Simulation summary

crystal, symmetry, lab value, functional, result
BiClPb₂, R3̄m, -, r2SCAN+rVV10, theoretical density 8.53 g/cm³; energy above the convex hull of competing phases 66 meV atom⁻¹; cohesive energy of the solid 3.00 eV atom⁻¹; density of states at the Fermi level 0.01 per eV per atom
KPt2Be2, I4/mmm, -, r²SCAN, theoretical density 8.16 g/cm³; energy above the convex hull of competing phases 361 meV atom⁻¹; cohesive energy of the solid 4.21 eV atom⁻¹; density of states at the Fermi level 0.36 per eV per atom
Ac₂BiO₂Sb, P4̄m2, -, r2SCAN+rVV10, theoretical density 8.48 g/cm³; energy above the convex hull of competing phases 31 meV atom⁻¹; cohesive energy of the solid 5.54 eV atom⁻¹; density of states at the Fermi level 0.18 per eV per atom
CsHSb₂Ti₂, P4/mmm, -, PBEsol, theoretical density 5.46 g/cm³; density of states at the Fermi level 0.47 per eV per atom
InKO, R3m, -, r2SCAN+rVV10, theoretical density 4.64 g/cm³; cohesive energy of the solid 3.36 eV atom⁻¹
ordered Ba₀.₈₇₅Sr₀.₁₂₅, P4/mmm, -, r²SCAN, theoretical density 3.41 g/cm³; cohesive energy of the solid 2.00 eV atom⁻¹
LiS₂Sb, R3̄m, -, r²SCAN, theoretical density 3.92 g/cm³; energy above the convex hull of competing phases 60 meV atom⁻¹; cohesive energy of the solid 3.23 eV atom⁻¹
PdPtS2, Pmmm, -, r²SCAN, theoretical density 8.08 g/cm³; energy above the convex hull of competing phases 3 meV atom⁻¹; cohesive energy of the solid 4.43 eV atom⁻¹
phase III nitrate of potash, -, "KNO3 (Pnma): density 2.109 g/cm³ (specific gravity), cohesive energy 1804.1 kJ/mol (enthalpy of atomisation at 298 K)", r²SCAN, theoretical density 2.23 g/cm³; energy above the convex hull of competing phases -142 meV atom⁻¹; cohesive energy of the solid 3.89 eV atom⁻¹
Ag₂BaTe₂, Pnma, -, r²SCAN, theoretical density 6.65 g/cm³; energy above the convex hull of competing phases -21 meV atom⁻¹; cohesive energy of the solid 3.39 eV atom⁻¹
K7Li6Be6(PF6)F24, R3, -, r2SCAN+rVV10, theoretical density 1.98 g/cm³; cohesive energy of the solid 4.66 eV atom⁻¹
Ca₃F₁₆Li₈Mg, P4/nmm, -, r²SCAN, theoretical density 2.93 g/cm³; energy above the convex hull of competing phases 30 meV atom⁻¹; cohesive energy of the solid 4.79 eV atom⁻¹